| Compound | Space group | Case | Theory | Remark | Work function φ [eV] |
|---|---|---|---|---|---|
| intermetallic SrTaIr | #129 | (100) slab, 6.8 Å film | vdW-DF2 | - | 2.82 |
| intermetallic UPt2Sn | #194 | (11-20) slab, 4.1 Å film | GGA-PBEsol | - | 3.95 |
| Hf5Fe4Al | P4/mmm | (101) surface, 12.2 Å film | r²SCAN | doubtful | 3.84 |
| CdCN2 | R-3m | (10-10) surface, 4.1 Å film | GGA-PBEsol | - | 5.28 |
| Rh2Cu5 | C2/c | (110) surface, 8.3 Å film | WC | - | 4.90 |
| intermetallic Hf3Ru2Pd | #123 | (110) slab, 9.0 Å film | GGA-PBEsol | - | 4.28 |
| TiMnFeCo | F-43m | (110) surface, 4.0 Å film | vdW-DF-C09 | doubtful | 4.12 |
| intermetallic MgTiZn | #129 | (100) slab, 7.9 Å film | GGA-PBEsol | - | 3.60 |
| Ti3Se4 | C2/m | (110) surface, 16.6 Å film | EV93 | - | 4.08 |
| Cu2MnSiS4 | I-42m | (100) surface, 13.2 Å film | GGA-PBEsol | - | 6.08 |
| intermetallic V2Al3 | #83 | (110) slab, 8.5 Å film | DFT-LDA | - | 3.93 |
| Pr2O2Te | I4/mmm | (100) surface, 7.9 Å film | GGA-PBEsol | - | 2.75 |
| intermetallic NiAl2 | #71 | (100) slab, 6.2 Å film | GGA-PBEsol | - | 4.59 |
| YLaSeS | #160 | (11-20) slab, 16.1 Å film | HSE | - | 2.40 |
| YPdBC | - | (100) film, about 9 Å thick (on the ordered crystal's own axes) | AM05 | - | 3.43 |
| iron silicide Fe8Si | #139 | (100) slab, 10.9 Å film | rMS-RPBEl | doubtful | 3.83 |
| ScNi5Al4 | P4/mmm | (110) surface, 8.2 Å film | GGA-PBEsol | - | 4.37 |
| Y5Au4Al | P4/mmm | (110) surface, 10.1 Å film | r2SCAN+SOC | - | 3.41 |
| intermetallic Y6Ru5Ag | #71 | (001) slab, 14.3 Å film | r2SCAN+D3(BJ)+SOC | - | 3.64 |
| Ge2PtSe2Te2 | - | Bi substituting for Ge in a sheet, 1 in 10 | GGA-PBEsol | doubtful | 5.05 |
| AuCd-type PtMo | - | (110) slab, 7.0 Å film | DFT-LDA | - | 4.93 |
| intermetallic MgAuIn | #216 | (110) slab, 4.5 Å film | HSE | - | 3.88 |
| chromium palladium phosphide CrPdP | - | slab cut parallel to the (10-10) plane, about 11 Å thick | v2-sregTM | - | 4.34 |
| intermetallic SrLaCo | #63 | (001) slab, 9.8 Å film | rMS-RPBEl | - | 2.06 |
| Sr2PdCuAs2 | P-6m2 | (11-20) surface, 8.4 Å film | r²SCAN | - | 3.70 |
| Ti2Nb2C3N | R-3m | (11-20) surface, 7.7 Å film | GGA-PBEsol | - | 3.74 |
| intermetallic MgAgCu2 | - | slab cut parallel to the (100) plane, about 10 Å thick ({110} on the underlying tetragonal axes), with Au for the outermost Ag | r²SCAN | - | 4.05 |
| intermetallic CaIrIn4 | #51 | (001) slab, 7.4 Å film | HSEsol | - | 3.57 |
| Y3CBi | #194 | (10-10) slab, 11.7 Å film | HSEsol | - | 3.49 |
| intermetallic Nb4W5 | #139 | (100) slab, 4.8 Å film | DFT-LDA | - | 3.55 |
| SrIrNiSb2 | P4/nmm | (100) surface, 11.4 Å film | GGA-PBEsol | - | 4.00 |
| intermetallic Y2CuAl3 | #156 | (11-20) slab, 4.4 Å film | r2SCAN+D3(BJ)-ATM | - | 3.51 |